{"formula": "MnGa3Al4O12", "sg": "P-1", "xc": "r2SCAN+U", "bulk elastic modulus [GPa]": 236}
{"formula": "Nb2MnCo5B2", "sg": "P4/mbm", "xc": "r2SCAN", "bulk elastic modulus [GPa]": 236}
{"formula": "Ag2Hg2TiF18", "sg": "P-3", "xc": "r2SCAN+rVV10", "bulk elastic modulus [GPa]": 24}
{"formula": "NiZnP", "sg": "P4/nmm", "xc": "r2SCAN", "bulk elastic modulus [GPa]": 140}